Computed values

LiMgPdSn (#216) by the bands' velocities (r2SCAN, with PBEsol's spin-orbit correction) -> intraband plasma energy at the r2SCAN level 6.45 eV
In4SnTe7 (#31) by G₀W₀@r2SCAN -> G₀W₀ conduction-band complexity factor 1.1, G₀W₀ conduction-band effective mass in the light-mass direction 0.30 mₑ, G0W0 electron effective mass along the heaviest direction 1.21 mₑ, assured electron complexity factor (G0W0) 1.1, assured m*_DOS,e (G₀W₀) 0.55 mₑ
LaAsO3 (#11) by G₀W₀@r2SCAN, with spin-orbit coupling where it matters, at 300 K -> valence-band density of states mass from G₀W₀ 2.78 mₑ
quadruple perovskite YbCu3Mn4O12 by r2SCAN+U -> maximum atomic magnetic moment μ_max 2.85 Bohr magnetons, μ0M 0.67 T, abs(P(EF)) 100 %
Nb6GaC4 (#63) by phonons alone in r2SCAN, at 300 K -> electronic mean free path ℓ at room temperature calculated with r²SCAN 4.1 nm
ZrMn4Si2(211) slab (#136) by r2SCAN -> WF 4.2 eV
Ba2YInTe5 (#36) by AMSET without the carriers' screening of phonons (r2SCAN's bands fitted to HSE06's, with spin-orbit coupling) -> Fröhlich scattering fraction for holes in the impurity-free crystal at 900 K 98 %, ratio of the maximum p-type power factor along the best axis to the worst-axis power factor at the same carrier concentration (AMSET, 900 K) 3.0, (S²σ)_max for hole doping along the highest-PF axis (AMSET, T = 900 K) 4.8 μW/(cm K²), AMSET electrical conductivity at 900 K for a hole concentration of 10¹⁹ cm⁻³ 6 S/cm, μh (p = 10¹⁹ cm⁻³, 900 K, AMSET) 4 cm²/Vs
wolframite-type scandium tantalate by HSE06 -> calculated bandgap energy 5.8 eV
Ba3La4O9(02-27) slab (#146) by r2SCAN -> surface energy 0.7 J m⁻²
monocalcium aluminate (#11) by r2SCAN -> high-frequency dielectric constant ε∞ 3.08, frequency of the lowest Γ-point optical mode 157 cm^-1, frequency of the highest optical mode at the Γ point (LO–TO splitting included) 843 cm^-1
Bi2SnS4 (#166) by AMSET without the carriers' screening of phonons (r2SCAN's bands fitted to HSE06's, with spin-orbit coupling) -> POP share of the total electron scattering rate at 600 K (pure crystal) 96 %, n-type power factor anisotropy at 600 K (AMSET, best-axis peak over worst-axis value at the same doping) 16.0, AMSET power factor at 600 K and optimal electron doping along the most favourable axis 4.1 μW/(cm K²), electrical conductivity at an electron concentration of 10¹⁹ cm⁻³ and 600 K (AMSET) 56 S/cm, electron mobility at n = 10¹⁹ cm⁻³ and 600 K (AMSET) 35 cm²/Vs
β-manganese monoboride, species: O2 by r2SCAN -> energy released on O2 uptake 7.63 eV per molecule, relative mass taken up as O2 in the first step 60.8 %
chalcopyrite cadmium silicon arsenide (#122) by r2SCAN+rVV10 -> magnetization M 0.0 μB per atom
Sc5Sn3 (#193) by r2SCAN, with independent particles -> film extinction coefficient at 365 nm 1.81, film refractive index at 365 nm 2.39
Ba2La2Se5 (#64) by r2SCAN+rVV10 -> formation energy from the elements -2.4 eV atom⁻¹
τ-MnAl (P4/mmm) by r2SCAN+DMFT at 600 K with a fixed double counting, paramagnetic, with an assumed rate for phonons -> DMFT-calculated specific electrical resistance at 600 K 145 μΩ-cm, DMFT Seebeck coefficient at 600 K -0.1 μV K⁻¹
potassium tetraperoxotantalate (#121) by r2SCAN -> magnetization M 0.0 μB per atom
Ca3GeO5 (#186) by r2SCAN -> formation energy from the elements -2.9 eV atom⁻¹
CuZn2GaS4 (#121) by r2SCAN+rVV10 -> BTE-calculated LTC along the a axis at room temperature using r2SCAN 17.24 W/(m K), lattice contribution to the thermal conductivity along b at room temperature (Boltzmann transport, r2SCAN meta-GGA) 17.24 W/(m K), κph ∥ c (300 K, BTE, r2SCAN) 18.31 W/(m K), κ-weighted median phonon MFP (r2SCAN, BTE, 300 K) 300.9 nm, average LTC at room temperature excluding isotope scattering, from r2SCAN Boltzmann transport calculations 17.93 W/(m K), fractional four-phonon contribution to the inverse lifetime of heat-carrying phonons at room temperature from Boltzmann transport theory at the r2SCAN level 15.5 %
Cr5Si (#65) by r2SCAN -> magnetization M 0.0 μB per atom
Nd2Zn6Ge3 (#189), wavelength: 918, thickness: 10 by r2SCAN -> mean absorption cross section per unit volume of a small sphere in water at wavelengths from 400 to 700 nm 8.3 μm² per μm³, mean absorption cross section per unit volume of a small sphere in water at wavelengths from 700 to 1350 nm 2.14 μm² per μm³, mean interband contribution to Im ε between 800 and 2500 nm 20.0
CsPtHg3(110) slab (#221) by r2SCAN -> surface energy 0.5 J m⁻²
CuMg2InS4 (#31) by HSEsol -> formation energy from the elements -1.1 eV atom⁻¹
Ba4In2Te2S5 (#127) by r2SCAN+rVV10 -> magnetization M 0.0 μB per atom